First-principles data

We ran r²SCAN on a (001) slab of potassium heptafluoroprotactinate(V) (C2/c) (outermost layer half a plane of F, subsurface half a plane of F and F, from the bulk band edges) and found that its electron affinity (EA) is 4.89 eV.